Calculated properties

With r²SCAN+rVV10, we obtain for SrAl2Se4 (No. 66) (600 K) a κL ∥ a (within one 100 nm grain) of 1.8 W/mK, a κL along b in a single 100 nm grain of 0.87 W/mK and a lattice thermal conductivity κL of an individual 100 nm crystallite along the c axis of 0.75 W/mK. With r²SCAN, we obtain for YMoN3 (No. 63) (600 K) a κL ∥ a (within one 100 nm grain) of 7.2 W/mK, a κL along b in a single 100 nm grain of 2.6 W/mK and a lattice thermal conductivity κL of an individual 100 nm crystallite along the c axis of 5.5 W/mK. With r²SCAN+rVV10, we obtain for CrSe2 (No. 160) (600 K) a κL ∥ a (within one 100 nm grain) of 12 W/mK, a κL along b in a single 100 nm grain of 12 W/mK and a lattice thermal conductivity κL of an individual 100 nm crystallite along the c axis of 0.65 W/mK. With r²SCAN, we obtain for NaNbO2 (No. 194) (300 K) a κL ∥ a (within one 100 nm grain) of 27 W/mK, a κL along b in a single 100 nm grain of 27 W/mK and a lattice thermal conductivity κL of an individual 100 nm crystallite along the c axis of 4.8 W/mK. Calculations on DyZnPO (No. 166) (600 K) with r²SCAN yield a κL ∥ a (within one 100 nm grain) of 3.2 W/mK, a κL along b in a single 100 nm grain of 3.2 W/mK and a lattice thermal conductivity κL of an individual 100 nm crystallite along the c axis of 1.6 W/mK. Calculations on CaSi2B2O8 (No. 2) (300 K) with r²SCAN yield a κL ∥ a (within one 100 nm grain) of 3.8 W/mK, a κL along b in a single 100 nm grain of 3.5 W/mK and a lattice thermal conductivity κL of an individual 100 nm crystallite along the c axis of 3.3 W/mK. With r²SCAN, we obtain for Sr2NCl (No. 166) (300 K) a κL ∥ a (within one 100 nm grain) of 4.2 W/mK, a κL along b in a single 100 nm grain of 4.2 W/mK and a lattice thermal conductivity κL of an individual 100 nm crystallite along the c axis of 1.8 W/mK. With r²SCAN+U, we obtain for VP2O7 (Fdd2) (at 600 K) a κL ∥ a (within one 100 nm grain) of 1.6 W/mK, a κL along b in a single 100 nm grain of 1.9 W/mK and a lattice thermal conductivity κL of an individual 100 nm crystallite along the c axis of 1.8 W/mK.